Calculated properties

Compound	Functional	Remark	Result	experimental value
In₀.₄₃₇₅Ga₀.₅₆₂₅As₀.₅₆₂₅P₀.₄₃₇₅/In₀.₅Al₀.₃₇₅Ga₀.₁₂₅P heterostructure on a (001) GaAs substrate	HSE06+SOC	-	electron barrier from the first layer into the second layer 0.348 eV; hole barrier from the first layer into the second layer 0.570 eV; calculated energy gap of the first layer 1.28 eV; calculated energy gap of the second layer 2.20 eV	-
In0.5Al0.0625Ga0.4375As/In0.6875Al0.3125P on InP(001)	HSE06+SOC	-	electron barrier from the first layer into the second layer 0.653 eV; hole barrier from the first layer into the second layer 0.440 eV; calculated energy gap of the first layer 0.742 eV; calculated energy gap of the second layer 1.83 eV	-
In0.5Al0.125Ga0.375As/InP on InP(001)	HSE06+SOC	-	electron barrier from the first layer into the second layer 0.183 eV; hole barrier from the first layer into the second layer 0.377 eV; calculated energy gap of the first layer 0.825 eV; calculated energy gap of the second layer 1.38 eV	-
gallium nitride/In₀.₁₂₅Al₀.₈₇₅N heterostructure on a (0001) GaN substrate	HSE06+SOC	-	electron barrier from the first layer into the second layer 0.652 eV; calculated energy gap of the first layer 3.22 eV; calculated energy gap of the second layer 4.34 eV	-
NaTa₀.₂₅Sb₀.₇₅O₃/PbTi₀.₅Ge₀.₅O₃ heterostructure on a (001) NdGaO₃ substrate	a dielectric-dependent hybrid+SOC	this method failed a lab check: barrier for electrons	electron barrier from the first layer into the second layer 0.569 eV	-
In₀.₆₂₅Al₀.₃₁₂₅Ga₀.₀₆₂₅As/GaAs₀.₀₆₂₅Sb₀.₉₃₇₅ heterostructure on a (001) InP substrate	HSE06+SOC	-	electron barrier from the first layer into the second layer 0.600 eV; hole barrier from the first layer into the second layer -0.942 eV; calculated energy gap of the first layer 1.03 eV; calculated energy gap of the second layer 0.688 eV	-
In0.5Ga0.5As0.9375P0.0625/Al0.5Ga0.5As on GaAs(001)	HSE06+SOC	-	electron barrier from the first layer into the second layer 0.705 eV; hole barrier from the first layer into the second layer 0.418 eV; calculated energy gap of the first layer 0.833 eV; calculated energy gap of the second layer 1.96 eV	-
In₀.₄₃₇₅Ga₀.₅₆₂₅As/In₀.₅Al₀.₅P heterostructure on a (001) In₀.₁₂₅Al₀.₈₇₅As substrate	HSE06+SOC	-	electron barrier from the first layer into the second layer 0.516 eV; hole barrier from the first layer into the second layer 0.833 eV; calculated energy gap of the first layer 0.764 eV; calculated energy gap of the second layer 2.11 eV	-
Ba₀.₅Pb₀.₅Hf₀.₂₅Sn₀.₇₅O₃/lanthanum scandate heterostructure on a (001) Ba₀.₅Pb₀.₅Hf₀.₂₅Sn₀.₇₅O₃ substrate	a dielectric-dependent hybrid+SOC	this method failed a lab check: barrier for electrons	electron barrier from the first layer into the second layer 1.82 eV	-
Hg₀.₆₈₇₅Cd₀.₃₁₂₅Te/Zn₀.₂₅Cd₀.₆₂₅Mg₀.₁₂₅Te heterostructure on a (001) CdTe substrate	HSE06+SOC	-	electron barrier from the first layer into the second layer 0.982 eV; hole barrier from the first layer into the second layer 0.368 eV; calculated energy gap of the first layer 0.105 eV; calculated energy gap of the second layer 1.45 eV	-
In₀.₃₇₅Ga₀.₆₂₅As₀.₁₂₅Sb₀.₈₇₅/In₀.₂₅Al₀.₇₅As₀.₅₆₂₅Sb₀.₄₃₇₅ heterostructure on a (001) GaSb substrate	HSE06+SOC	-	electron barrier from the first layer into the second layer 0.437 eV; hole barrier from the first layer into the second layer 0.585 eV; calculated energy gap of the first layer 0.300 eV; calculated energy gap of the second layer 1.32 eV	-
In₀.₆₈₇₅Al₀.₃₁₂₅As/In₀.₁₈₇₅Ga₀.₈₁₂₅Sb heterostructure on a (001) In₀.₇₅Al₀.₂₅As substrate	HSE06+SOC	-	electron barrier from the first layer into the second layer 0.502 eV; hole barrier from the first layer into the second layer -0.938 eV; calculated energy gap of the first layer 0.938 eV; calculated energy gap of the second layer 0.502 eV	-
GaAs₀.₉₃₇₅P₀.₀₆₂₅/aluminum phosphide heterostructure on a (001) GaAs₀.₁₈₇₅P₀.₈₁₂₅ substrate	HSE06+SOC	-	electron barrier from the first layer into the second layer -0.548 eV; hole barrier from the first layer into the second layer 1.26 eV; calculated energy gap of the first layer 1.52 eV; calculated energy gap of the second layer 2.23 eV	-
In₀.₄₃₇₅Ga₀.₅₆₂₅As₀.₅Sb₀.₅/In₀.₂₅Al₀.₇₅As₀.₁₈₇₅Sb₀.₈₁₂₅ heterostructure on a (001) InAs substrate	HSE06+SOC	-	electron barrier from the first layer into the second layer 0.945 eV; hole barrier from the first layer into the second layer 0.101 eV; calculated energy gap of the first layer 0.334 eV; calculated energy gap of the second layer 1.38 eV	-
indium arsenide/In₀.₁₂₅Al₀.₅Ga₀.₃₇₅P₀.₁₂₅Sb₀.₈₇₅ heterostructure on a (001) InP substrate	HSE06+SOC	-	electron barrier from the first layer into the second layer 1.10 eV; hole barrier from the first layer into the second layer -0.420 eV; calculated energy gap of the first layer 0.319 eV; calculated energy gap of the second layer 0.996 eV	-
Ge/Si on Si0.75Ge0.25(110)	HSE06+SOC	-	electron barrier from the first layer into the second layer -0.338 eV; hole barrier from the first layer into the second layer 0.958 eV; calculated energy gap of the first layer 0.432 eV; calculated energy gap of the second layer 1.05 eV	the interface of Si with Ge: conduction band offset = 0.12 eV (Si's edge is the higher, 298 K, n-n heterojunction, Ge grown on cleaved Si, capacitance-voltage), valence band offset = 0.83 eV (Ge's edge is the higher, (100) face, pseudomorphic, strained Ge on Si substrate, X-ray photoelectron spectroscopy)